Computed values

Compound & System & Theory & Remark & Result \\
\hline
N_O with an additional F near the a-SiO$_{2}$/a-InGaZnO$_{4}$ interface, model 2 & at a depth of 3.5 Å in amorphous InGaZnO$_{4}$ from interface 1 & HISS & one site in one model; one charge is only metastable; the glass itself may hold the carrier; includes a wider rearrangement of the stack; an unsure charge correction; the same calculation in HSE06 missed its lab check & transition level above valence band of amorphous InGaZnO4 (+4/+3) 3.71 eV \\
N-on-O substitutional defect near the amorphous Al$_{2}$O$_{3}$/amorphous InGaZnO$_{4}$ heterointerface & at a depth of 6.5 Å in amorphous InGaZnO$_{4}$ from interface 1 & TASK & one site in one model; a metastable level in HSE06; the glass itself may hold the carrier; includes a wider rearrangement of the stack; an unsure charge correction; its depth differs with its charge; the same calculation in HSE06 missed its lab check & transition level above valence band of amorphous InGaZnO4 (+5/+4) 2.08 eV \\